Calculated properties

Compound  Symmetry  Case  Theory  Remark  E$_{form}$ [eV]
K2PdC2  P-3m1  neutral Pd vacancy, 30-atom cell, from the pure elements  PW91  doubtful: it includes the strain energy of another functional's geometry  1.36
tetragonal GeAs  -  neutral arsenic vacancy ($\mathrm{V_{As}}$), 32-atom cell, As-rich  GGA-PBE  -  0.97
MoTe$_2$ (molybdenum telluride)  -  neutral molybdenum vacancy ($\mathrm{V_{Mo}}$) in a sheet, 36-atom cell, Mo-rich  PET-OMat-S (machine-learned potential)  -  3.05
ScBi$_2$FeO$_6$ (scandium bismuth iron oxide)  R3  neutral interstitial oxygen ($\mathrm{O_{i}}$), 30-atom cell, from the pure elements  GGA-PBEsol  not the ground state  1.29
Ga2NAs  P3m1  neutral Ga-on-As antisite, 36-atom cell, from the pure elements  MACE-MPA-0 (machine-learned potential)  -  0.79
ordered Ge$_2$Sn$_{0.5}$Si$_{0.5}$N$_4$  R3m  neutral hydrogen interstitial ($\mathrm{H_{i}}$), 28-atom cell, from the pure elements  GGA-PBEsol  doubtful: it includes the strain energy of another functional's geometry  1.18
ordered Sc$_{0.75}$Al$_{0.25}$N  P$\bar{4}$3m  neutral aluminum antisite on the scandium site ($\mathrm{Al_{Sc}}$), 32-atom cell, from the pure elements  GGA-PBEsol  -  0.73
intermetallic TiNi$_6$Al  P4/mmm  neutral titanium antisite on the aluminum site ($\mathrm{Ti_{Al}}$), 32-atom cell, from the pure elements  PET-OMat-S (machine-learned potential)  -  -0.07
Ba$_2$IrO$_4$ (barium iridium oxide)  I4/mmm  neutral interstitial barium ($\mathrm{Ba_{i}}$), 35-atom cell, from the pure elements  r2SCAN+D3(BJ)-ATM  -  1.85
ordered CdSe$_{0.5}$Te$_{0.5}$  R3m  neutral cadmium vacancy ($\mathrm{V_{Cd}}$) (next to 1 Se and 3 Te), 28-atom cell, from the pure elements  GGA-PBEsol  -  2.33
CaF$_2$ (calcium fluoride)  Pnma  neutral oxygen interstitial ($\mathrm{O_{i}}$), 24-atom cell, Ca-rich  GGA-PBEsol  -  3.01
BeZnSe$_2$ (beryllium zinc selenide)  R3m  neutral beryllium antisite on the zinc site ($\mathrm{Be_{Zn}}$), 28-atom cell, from the pure elements  PET-OMat-S (machine-learned potential)  -  -0.31
ordered Mg$_{0.5}$Cd$_{0.5}$Cl$_2$  -  neutral cadmium vacancy ($\mathrm{V_{Cd}}$) in a sheet, 24-atom cell, from the pure elements  GGA-PBEsol  -  5.01
ordered Hf$_{0.25}$Zr$_{0.5}$Ti$_{0.25}$O$_2$  I$\bar{4}$2m  neutral hafnium antisite on the zirconium site ($\mathrm{Hf_{Zr}}$), 24-atom cell, from the pure elements  r²SCAN  doubtful: it includes the strain energy of another functional's geometry  -0.12
Na2PdC2  P-3m1  neutral C vacancy, 30-atom cell, from the pure elements  GGA-PBEsol  doubtful  3.45
ordered Ge$_{0.5}$Si$_{0.5}$O$_2$  P2/c  neutral germanium vacancy ($\mathrm{V_{Ge}}$), 24-atom cell, from the pure elements  PBEsol+D3  doubtful: it includes the strain energy of another functional's geometry  10.96
Cd4S2SeTe  R3m  neutral Se-on-S antisite (site 2 of 2), 32-atom cell, from the pure elements  WC  doubtful: it includes the strain energy of another functional's geometry  0.19
TiTaCN  P4/mmm  neutral titanium vacancy ($\mathrm{V_{Ti}}$), 32-atom cell, from the pure elements  r²SCAN  -  4.20
SnGe3Si2N8  Pm  neutral N vacancy (site 4 of 8), 28-atom cell, from the pure elements  vdW-DF2  doubtful: it includes the strain energy of another functional's geometry  3.18
ordered AlSe$_{0.5}$S$_{0.5}$  P$\bar{6}$m2  neutral selenium antisite on the sulfur site ($\mathrm{Se_{S}}$), 32-atom cell, from the pure elements  SevenNet-l3i5 (machine-learned potential)  doubtful: it includes the strain energy of another functional's geometry  0.38
Al$_2$Hf$_4$CN  P$\bar{3}$m1  neutral carbon vacancy ($\mathrm{V_{C}}$), 32-atom cell, from the pure elements  LDA  doubtful: it includes the strain energy of another functional's geometry  3.51
ordered LiCd$_{0.5}$Zn$_{0.5}$P  R3m  neutral phosphorus vacancy ($\mathrm{V_{P}}$) (next to 3 Cd, 4 Li and 1 Zn), 24-atom cell, from the pure elements  PET-OMat-S (machine-learned potential)  -  1.96
MoSSe  P$\bar{3}$m1  neutral interstitial molybdenum ($\mathrm{Mo_{i}}$), 24-atom cell, from the pure elements  SCAN  doubtful: it includes the strain energy of another functional's geometry  2.06
6H-SiC  P6$_3$mc  neutral carbon vacancy ($\mathrm{V_{C}}$) (site 1 of 3), 48-atom cell, Si-rich  SevenNet-l3i5 (machine-learned potential)  -  2.35
BeCd3Zn2S6  P3m1  neutral S vacancy (site 5 of 6), 36-atom cell, from the pure elements  MACE-MPA-0 (machine-learned potential)  -  2.27
GaMo$_2$C MAX phase  -  neutral gallium vacancy ($\mathrm{V_{Ga}}$), 32-atom cell, from the pure elements  GGA-PBEsol  -  2.15
Ni$_{20}$B$_6$Sn$_3$  Fm$\bar{3}$m  neutral boron vacancy ($\mathrm{V_{B}}$), 29-atom cell, from the pure elements  MACE-MPA-0 (machine-learned potential)  -  1.82
Al4N3P  P-43m  neutral N-on-P antisite, 64-atom cell, from the pure elements  optB86b-vdW  doubtful: it includes the strain energy of another functional's geometry  -3.64
LaPd$_2$Sb$_2$ (lanthanum palladium antimonide)  P4/nmm  neutral antimony antisite on the palladium site ($\mathrm{Sb_{Pd}}$) (4-fold site), 30-atom cell, from the pure elements  PET-MAD-S 1.6 (machine-learned potential)  -  2.27
W$_2$MoSi$_6$ (tungsten molybdenum silicide)  Fmmm  neutral silicon vacancy ($\mathrm{V_{Si}}$) (next to 1 Mo, 5 Si and 4 W), 27-atom cell, from the pure elements  GGA-PBE  -  2.69
intermetallic RhPb$_2$  I4/mcm  neutral oxygen interstitial ($\mathrm{O_{i}}$), 24-atom cell, Rh-rich  SevenNet-l3i5 (machine-learned potential)  -  -1.24
ordered Mg$_{0.2}$Cd$_{0.4}$Zn$_{0.4}$Te  Cm  neutral zinc vacancy ($\mathrm{V_{Zn}}$) (site 1 of 2), 30-atom cell, from the pure elements  GGA-PBEsol  doubtful  2.39